DFT results

RPBE on r2SCAN geometries gives Na substituted at the Mo position in non-crystalline MoN (averaged over the different sites) (remark: not checked against measurements; a learned potential made the glass; only 2 sites gave a value; sites were chosen for an easy hop of the host's atom) an E$_{bind}$ to an adjacent Mo vacancy (> 0 for attraction) of 0.97 eV. r²SCAN predicts that Sb substituted at the Mo position in non-crystalline Mo$_2$C (averaged over the different sites) (remark: not checked against measurements; a learned potential made the glass; some hops differ from the host atom's; sites were chosen for an easy hop of the host's atom) has an E$_{bind}$ to an adjacent Mo vacancy (> 0 for attraction) of 0.62 eV.